First-principles data

CdHgSe2 (space group #8) / r²SCAN (remark: without LO-TO splitting) / maximum zone-center phonon frequency (no LO-TO splitting) 181 cm⁻¹